Simulation summary

As₄PdSr₃ in Immm, no. 71 by HSE12s → lowest optical phonon at the zone centre (negative if imaginary) 45.55 cm⁻¹
S₂SeZn₃ in Cc, no. 9 by SevenNet-0+D3(BJ) (machine-learned potential) → formation energy -0.80 eV/atom
Al₄Ca₃Cd₂ in P6̄2m, no. 189 by DFT (PBEsol) → lowest optical phonon at the zone centre (negative if imaginary) 82.71 cm⁻¹, resistivity from phonons at 300 K (in the basal plane) 36.25 μΩ cm, resistivity from phonons at 300 K (along c) 18.69 μΩ cm, electron-phonon coupling constant λ 0.317, electrons' mean free path at 300 K 7.979 nm
TiGeSn2S4Se4 in P1 by HISS → calculated band gap 1.18 eV
Co₄IrTi in F4̄3m, no. 216 by DFT (PBEsol) → density of states within about 0.2 eV of the Fermi level 1.228 states/eV per atom, spin polarisation near the Fermi level -58.63 %, shear modulus (Hill average) 106.2 GPa, Young's modulus (Hill average) 278.2 GPa, elastic constant C11 373.7 GPa, elastic constant C12 179.9 GPa
HfSiV in P4/nmm, no. 129 by DFT (PBEsol) → volume 15.5 Å³/atom
Al₂Ga₂N₇Sc₃ in R3̄m, no. 166, in the Sc₃In₂Al₂N₇ lattice by hybrid DFT (HSE06) → calculated smallest direct gap 2.171 eV
montroydite (HgO) in Pnma, +3.38% shear strain between [100] and [001] by DFT (LDA) → energy relative to the unstrained cell 0.532 meV/atom, shear stress 0.332 GPa
AuBa₂CoN in P4/mmm, no. 123 by PBEsol+DMFT → largest lasting moment of a d shell in the paramagnet 1.153 μB, largest instantaneous moment of a d shell 1.829 μB, mass enhancement of the quasiparticles 2.945
Lu₂N₂Zr in R3̄m, no. 166 by HSE06+D3(BJ) → density of states within about 0.2 eV of the Fermi level 0.375 states/eV per atom
Al₄Sb₃Se in Pmm2, no. 25 by DFT (r2SCAN) → density 5.076 g/cm³, mean distance to the nearest neighbour 2.797 Å, lattice constant a 4.025 Å, lattice constant b 6.434 Å, lattice constant c 6.976 Å, mean distance from the Al site to its 6 nearest neighbours 2.827 Å
GeNaO₄Sc in I4̄, no. 82 by DFT (r2SCAN) → formation energy -2.47 eV/atom
AuLaSSrTe₂ in Cmcm, no. 63, +1.6% (001) biaxial strain, out-of-plane dimension fixed by DFT (r2SCAN) → mean distance to the nearest neighbour 2.828 Å, shortest distance from Au to its first shell of neighbours 2.677 Å, longest distance from Au to its first shell of neighbours 2.772 Å
CuC₄N₂H₄Cl₂ in C2/m, no. 12, under 3 GPa by r2SCANh → magnetic moment 0.08 μB/atom
CaO₂Zn in P3₁21, no. 152 by MACE-MPA-0 (machine-learned potential) → shear modulus (Hill average) 22.10 GPa, Young's modulus (Hill average) 61.61 GPa, elastic constant C11 137.8 GPa, elastic constant C12 107.3 GPa, elastic constant C13 63.81 GPa, elastic constant C33 135.7 GPa
CuMgNaSe₂ in P2/c, no. 13 by MS-B86bl → formation energy -0.84 eV/atom